With r2SCAN+rVV10, we obtain for Mo₂SiO₇ (P-1, triclinic) a density ρ of 3.99 g/cm³, an E_hull (compound itself excluded from the hull) of 124 meV/atom and an atomisation energy per atom of 5.96 eV/atom.
Calculations on Mn₂AlC (R-3m, rhombohedral) with PBEsol yield a density ρ of 5.79 g/cm³ and an E_hull (compound itself excluded from the hull) of 23 meV/atom.
With r2SCAN, we obtain for Sc₂GaN₃ (P3m1, trigonal) (without spin polarization) a density ρ of 4.88 g/cm³, an atomisation energy per atom of 5.81 eV/atom and a total DOS at the Fermi energy of 0.101 per eV per atom.
With r2SCAN, we obtain for CuScO (R-3m, rhombohedral) a density ρ of 4.84 g/cm³, an E_hull (compound itself excluded from the hull) of 332 meV/atom, an atomisation energy per atom of 5.50 eV/atom and a total DOS at the Fermi energy of 0.15 per eV per atom.